* ZrAlGe (space group P-62m): rSCAN heat of formation -0.51 eV per atom
* Ga4TeSe2S (space group Pm): EV93 m_e* 0.27 m_0